| crystal | symmetry | case | method | remark | formation energy [eV/atom] |
|---|---|---|---|---|---|
| VNiSi3 | P2/m | - | MACE-MPA-0 (machine-learned potential) | - | -0.16 |
| AuInSe2 | R-3m | - | r²SCAN | - | -0.42 |
| Mg2Sc6N | Fm-3m | - | PBEsol | - | -0.47 |
| CsPo | Pbam | - | HSE06 | doubtful: it includes the strain energy of another functional's geometry | -0.88 |
| TiTa2S2Se4 | P3m1 | - | HSE06+D3(BJ) | doubtful: it includes the strain energy of another functional's geometry | -1.05 |
| Ti3NbCu2 | P4/mmm | - | BLYP | - | -0.04 |
| La10Ag8ZnAu | I4/mmm | - | r²SCAN | - | -0.33 |
| CuBSSe | Cc | - | HSE06 | - | -0.34 |
| KYSiSe2S2 | P21 | - | MACE-MPA-0 (machine-learned potential) | - | -1.34 |
| CaIn2PbCl6 | R3 | - | PBEsol | - | -1.38 |
| NaAg3HfS4 | Imm2 | - | MS0 | doubtful: it includes the strain energy of another functional's geometry | -0.76 |
| La4Ni6Au2SiGe7 | I-42m | - | PBEsol | - | -0.74 |
| Pd3Ni2 | C2/c | spins ferromagnetic | r²SCAN | - | 0.02 |
| Sb5Se2 | I4/mmm | - | optPBE-vdW | - | 0.13 |
| YAuPb | P63/mmc | - | PBEsol | - | -0.57 |
| La4CuAg2In | R-3m | - | vdW-DF-C09 | doubtful: it includes the strain energy of another functional's geometry | -0.23 |